## Cd3ZnS2Se2 (space group I4/mmm)
PBE results
heat of formation: -0.45 eV/atom

## Se₃Sn₃Te₅W (space group P3m1)
vdW-DF-C09 results
remark: doubtful: it includes the strain energy of another functional's geometry
heat of formation: -0.02 eV/atom

## Co5AgNi4 (space group P3m1)
r2SCAN+rVV10 results
remark: doubtful: it includes the strain energy of another functional's geometry
heat of formation: 0.11 eV/atom

## ordered ReS₀.₅Te₁.₅ (space group P3m1)
optB88-vdW results
heat of formation: 0.16 eV/atom

## AsGaIn₂Sb₂ (space group P3m1)
r²SCAN results
heat of formation: -0.26 eV/atom

## LiSc (space group P4/nmm), P4/nmm configuration, 50% heteroatomic pairs
PET-OMat-S (machine-learned potential) results
heat of formation: 0.16 eV/atom

## ordered Mg₀.₆Cd₀.₄O (space group R-3m)
MACE-MPA-0 (machine-learned potential) results
heat of formation: -2.11 eV/atom

## Ta2VSi6 (space group C222)
PBE results
remark: doubtful: it includes the strain energy of another functional's geometry
heat of formation: -0.45 eV/atom

## Nb6CP5 (space group P2/m)
PBEsol results
heat of formation: -0.69 eV/atom

## Au₄CdCs₂S₄ (space group Ibam)
vdW-DF-cx results
heat of formation: -0.66 eV/atom

## Ga₁₀MoNb (space group R-3)
PBE results
remark: doubtful: it includes the strain energy of another functional's geometry
heat of formation: -0.09 eV/atom

## Al3B3N5As (space group Amm2)
PBE results
heat of formation: -0.30 eV/atom